Task: estimate the ωB97M-V//r2SCAN+rVV10 result for the ligand transfer F* + SiCl3(CH3) → Cl* + SiFCl2(CH3), which hands Cl to a top Si atom (originally bonded to 3 O and 1 F) on F-covered amorphous SiO2 (4.1 F atoms/nm²) (1.45 nm² supercell) (remark: not checked against measurements; one patch of a glass that a learned potential made; the surface is metastable, as it has a lower form).
Answer: energy of adsorption before the reaction step (negative if bound) -0.53 eV, reaction energy from the separated reactants to the separated products 0.04 eV, ΔE from separated reactants to adsorbed products, prior to desorption -0.29 eV and E_des(product) 0.34 eV